{"formula": "GaCuPdCa", "sg": "R3m, #160", "case": "(11-20) face, film thickness 17.1 Å", "xc": "DFT-LDA", "density of states within about 0.2 eV of the Fermi level [states/eV per atom]": 0.487}
{"formula": "Zn5Sc6Si", "sg": "Cmmm, #65", "case": "(010) face, film thickness 21.0 Å", "xc": "GGA-PBEsol", "density of states within about 0.2 eV of the Fermi level [states/eV per atom]": 0.900}
{"formula": "Pd2Nb", "case": "(010) surface slab, around 10 angstroms thick, outermost palladium swapped out for platinum", "xc": "GGA-PBEsol", "density of states within about 0.2 eV of the Fermi level [states/eV per atom]": 0.901}
{"formula": "SrZn", "case": "(001) film, about 12 Å thick, with Si for the outermost Zn", "xc": "HSE", "remark": "doubtful: the cells may differ in a second way, such as a distortion that only some of them made, so their differences needn't come from the stated change", "density of states within about 0.2 eV of the Fermi level [states/eV per atom]": 0.605}